Computed values

crystal & system & functional & remark & excess energy over a mechanical mixture of 0.5 perovskite BaTiO3 and 0.5 perovskite BaSnO3 [meV per formula unit] \\
\hline
a (001) superlattice of perovskite BaTiO3 and BaSnO3 & 1 and 1 cation planes in turn, stress-free & LDA & not checked against measurements & 7.2 \\